crystal & space group & method & remark & result \\
\hline
cadmium gallium oxide spinel & - & HSE & - & highest Γ-point phonon frequency without LO–TO splitting (HSE06) 726 1/cm; HSE06 integrated intensity of the strongest infrared band 3018 km/mol per formula unit; total IR intensity per unit volume (HSE06) 55.77 km/mol per Å³; HSE06-calculated ratio of the strongest infrared line's strength to the summed strength of all lines 68 %; HSE06 frequency of the most intense IR mode 378 1/cm \\
sodium niobium fluoride (Na₂NbF₆) & P4₂/mnm & HSE & - & highest Γ-point phonon frequency without LO–TO splitting (HSE06) 604 1/cm; HSE06 integrated intensity of the strongest infrared band 632 km/mol per formula unit; total IR intensity per unit volume (HSE06) 16.83 km/mol per Å³; HSE06-calculated ratio of the strongest infrared line's strength to the summed strength of all lines 28 %; HSE06 frequency of the most intense IR mode 491 1/cm \\
NiSb₂O₄ & P4₂/mbc & HSE & - & highest Γ-point phonon frequency without LO–TO splitting (HSE06) 756 1/cm; HSE06 integrated intensity of the strongest infrared band 1447 km/mol per formula unit; total IR intensity per unit volume (HSE06) 46.29 km/mol per Å³; HSE06-calculated ratio of the strongest infrared line's strength to the summed strength of all lines 29 %; HSE06 frequency of the most intense IR mode 584 1/cm \\
CuGaTeS & Cc & HSE & - & highest Γ-point phonon frequency without LO–TO splitting (HSE06) 328 1/cm; HSE06 integrated intensity of the strongest infrared band 264 km/mol per formula unit; total IR intensity per unit volume (HSE06) 9.70 km/mol per Å³; HSE06-calculated ratio of the strongest infrared line's strength to the summed strength of all lines 30 %; HSE06 frequency of the most intense IR mode 328 1/cm \\
ZnGaAsS & R3m & HSE & - & highest Γ-point phonon frequency without LO–TO splitting (HSE06) 310 1/cm; HSE06 integrated intensity of the strongest infrared band 382 km/mol per formula unit; total IR intensity per unit volume (HSE06) 12.72 km/mol per Å³; HSE06-calculated ratio of the strongest infrared line's strength to the summed strength of all lines 35 % \\
cadmium manganese oxide (Cd₂Mn₃O₈) & C2/m & HSE & - & highest Γ-point phonon frequency without LO–TO splitting (HSE06) 714 1/cm; HSE06 integrated intensity of the strongest infrared band 2400 km/mol per formula unit; total IR intensity per unit volume (HSE06) 82.82 km/mol per Å³; HSE06-calculated ratio of the strongest infrared line's strength to the summed strength of all lines 20 %; HSE06 frequency of the most intense IR mode 418 1/cm \\
InAsS & Pnma & HSE06+D3 & relaxed again to a volume 9% smaller than its try's & highest Γ-point phonon frequency without LO–TO splitting (HSE06) 315 1/cm; HSE06-calculated scattering efficiency S of the strongest Raman band above 50 cm⁻¹ 9938.4 10⁻⁹ per cm and steradian; fraction of the total integrated Raman intensity in the strongest peak (HSE06) 29 %; sum of HSE06 scattering efficiencies of all Raman peaks above 50 cm⁻¹ excluding longitudinal optical phonons 33694.2 10⁻⁹ per cm and steradian; HSE06 Raman shift of the most intense line 61 1/cm \\
calcium iridium oxide (CaIr₂O₆) & P3̄1m & HSE & - & highest Γ-point phonon frequency without LO–TO splitting (HSE06) 702 1/cm; HSE06 integrated intensity of the strongest infrared band 4942 km/mol per formula unit; total IR intensity per unit volume (HSE06) 63.03 km/mol per Å³; HSE06-calculated ratio of the strongest infrared line's strength to the summed strength of all lines 67 %; HSE06 frequency of the most intense IR mode 548 1/cm \\
cesium copper oxide (CsCu₃O₂) & P3̄m1 & HSE & relaxed again to a volume 8% larger than its try's & highest Γ-point phonon frequency without LO–TO splitting (HSE06) 610 1/cm; HSE06 integrated intensity of the strongest infrared band 503 km/mol per formula unit; total IR intensity per unit volume (HSE06) 4.95 km/mol per Å³; HSE06-calculated ratio of the strongest infrared line's strength to the summed strength of all lines 75 %; HSE06 frequency of the most intense IR mode 595 1/cm \\
lithium copper fluoride (Li₃CuF₆) & R3̄ & HSE & - & highest Γ-point phonon frequency without LO–TO splitting (HSE06) 552 1/cm; HSE06 integrated intensity of the strongest infrared band 557 km/mol per formula unit; total IR intensity per unit volume (HSE06) 29.81 km/mol per Å³; HSE06-calculated ratio of the strongest infrared line's strength to the summed strength of all lines 18 % \\
marokite (CaMn₂O₄) & - & HSE & - & highest Γ-point phonon frequency without LO–TO splitting (HSE06) 739 1/cm; HSE06 integrated intensity of the strongest infrared band 1506 km/mol per formula unit; total IR intensity per unit volume (HSE06) 75.97 km/mol per Å³; HSE06-calculated ratio of the strongest infrared line's strength to the summed strength of all lines 26 % \\
titanium vanadium oxide (TiV₂O₇) & Pa3̄ & HSE & - & highest Γ-point phonon frequency without LO–TO splitting (HSE06) 1083 1/cm; HSE06 integrated intensity of the strongest infrared band 10589 km/mol per formula unit; total IR intensity per unit volume (HSE06) 179.59 km/mol per Å³; HSE06-calculated ratio of the strongest infrared line's strength to the summed strength of all lines 38 %; HSE06 frequency of the most intense IR mode 779 1/cm \\
lithium calcium germanate & I4̄2m & HSE & - & highest Γ-point phonon frequency without LO–TO splitting (HSE06) 745 1/cm; HSE06 integrated intensity of the strongest infrared band 1231 km/mol per formula unit; total IR intensity per unit volume (HSE06) 50.01 km/mol per Å³; HSE06-calculated ratio of the strongest infrared line's strength to the summed strength of all lines 28 %; HSE06 frequency of the most intense IR mode 483 1/cm \\
manganese tantalum oxide (MnTaO₄) & P1̄ & HSE & - & highest Γ-point phonon frequency without LO–TO splitting (HSE06) 833 1/cm; HSE06 integrated intensity of the strongest infrared band 1150 km/mol per formula unit; total IR intensity per unit volume (HSE06) 117.61 km/mol per Å³; HSE06-calculated ratio of the strongest infrared line's strength to the summed strength of all lines 15 % \\
cobalt dititanate & Cmcm & HSE & - & highest Γ-point phonon frequency without LO–TO splitting (HSE06) 793 1/cm; HSE06-calculated scattering efficiency S of the strongest Raman band above 50 cm⁻¹ 599.9 10⁻⁹ per cm and steradian; sum of HSE06 scattering efficiencies of all Raman peaks above 50 cm⁻¹ excluding longitudinal optical phonons 2792.1 10⁻⁹ per cm and steradian; fraction of the total integrated Raman intensity in the strongest peak (HSE06) 21 % \\
SrLaMgNbO₆ & Pc & HSE & - & highest Γ-point phonon frequency without LO–TO splitting (HSE06) 776 1/cm; HSE06 integrated intensity of the strongest infrared band 1216 km/mol per formula unit; total IR intensity per unit volume (HSE06) 81.90 km/mol per Å³; HSE06-calculated ratio of the strongest infrared line's strength to the summed strength of all lines 12 %; HSE06 frequency of the most intense IR mode 323 1/cm \\